{"compound": "Ti2AlO5(001)", "space_group": "Cmcm", "system": "film thickness 19.3 Å", "method": "BLYP+U", "E_vac − EF [eV]": 3.21}
{"compound": "CaSc4Ni5(110)", "space_group": "P4/mmm", "system": "film thickness 9.0 Å", "method": "HSE", "E_vac − EF [eV]": 3.29}
{"compound": "eta-AuSn4(010)", "space_group": "Ccce", "system": "film thickness 5.9 Å", "method": "HSE", "E_vac − EF [eV]": 3.75}
{"compound": "Y2Pt6Si(0001)", "space_group": "R-3m", "system": "film thickness 5.8 Å", "method": "GGA-PBEsol", "E_vac − EF [eV]": 4.89}
{"compound": "PtTe5(100)", "space_group": "Cmmm", "system": "film thickness 8.2 Å", "method": "r2SCAN+SOC", "E_vac − EF [eV]": 4.75}
{"compound": "Sc3As2S", "system": "(10-10)-oriented film, ~10 Å thick ({211} of the parent cubic lattice)", "method": "HSE", "E_vac − EF [eV]": 3.90}
{"compound": "GaAl5(11-20)", "space_group": "P-6m2", "system": "film thickness 8.5 Å", "method": "r²SCAN", "E_vac − EF [eV]": 4.05}
{"compound": "Y6Rh5Pd(010)", "space_group": "Cmmm", "system": "film thickness 21.5 Å", "method": "vdW-DF3-opt2", "E_vac − EF [eV]": 3.73}
{"compound": "AuCuIn4", "space_group": "P4/mmm", "system": "(101) surface, 14.8 Å film", "method": "r²SCAN", "E_vac − EF [eV]": 4.13}
{"compound": "Sc3Au2CuZn3", "space_group": "P-62m", "system": "(10-10) surface, 12.2 Å film", "method": "GGA-PBEsol", "E_vac − EF [eV]": 3.74}
{"compound": "Mg2RhAu(110)", "space_group": "P4/mmm", "system": "film thickness 9.1 Å", "method": "GGA-PBEsol", "E_vac − EF [eV]": 4.37}
{"compound": "Y2SbTe(110)", "space_group": "P4/mmm", "system": "film thickness 15.3 Å", "method": "HISS+SOC", "E_vac − EF [eV]": 3.07}
{"compound": "KPtF6", "system": "(11-20)-oriented film, thickness ≈ 7 Å, N substituted for the outermost F", "method": "GGA-PBEsol", "E_vac − EF [eV]": 6.91}
{"compound": "MgRuNiGa(110)", "space_group": "F-43m", "system": "film thickness 8.4 Å", "method": "optB86b-vdW", "E_vac − EF [eV]": 4.37}
{"compound": "SrMgAu5(100)", "space_group": "I-4m2", "system": "film thickness 14.3 Å", "method": "rev-vdW-DF2", "E_vac − EF [eV]": 4.72}
{"compound": "Sc5SeS5(010)", "space_group": "P-1", "system": "film thickness 16.4 Å", "method": "WC", "E_vac − EF [eV]": 3.56}
{"compound": "HfAuAl(11-20)", "space_group": "P63/mmc", "system": "film thickness 8.9 Å", "method": "DFT-LDA", "E_vac − EF [eV]": 4.49}
{"compound": "ScHfZr2", "space_group": "Pnma", "system": "(001) surface, 12.8 Å film", "method": "HSE", "E_vac − EF [eV]": 3.24}
{"compound": "TaIrNiZn(100)", "space_group": "I-4m2", "system": "film thickness 7.8 Å", "method": "HSE", "E_vac − EF [eV]": 4.70}
{"compound": "Rh2In2Sn", "system": "(10-10)-oriented film, thickness: approx. 8 Å, indexing: ordered cell, substitution: Al for outermost In", "method": "SOGGA", "E_vac − EF [eV]": 4.52}
{"compound": "Fe8Ga", "space_group": "I4/mmm", "system": "(110) surface, 17.9 Å film", "method": "BEEF-vdW", "E_vac − EF [eV]": 4.86}
{"compound": "ZrRhGe(010)", "space_group": "Pnma", "system": "film thickness 6.0 Å", "method": "GGA-PBEsol", "remark": "doubtful: the cells may differ in a second way, such as a distortion that only some of them made, so their differences needn't come from the stated change", "E_vac − EF [eV]": 4.33}
{"compound": "La2YNi(110)", "space_group": "P4mm", "system": "film thickness 4.9 Å", "method": "r²SCAN", "E_vac − EF [eV]": 2.63}
{"compound": "PtSbAs(001)", "space_group": "P213", "system": "film thickness 15.6 Å", "method": "GGA-PBEsol", "E_vac − EF [eV]": 4.91}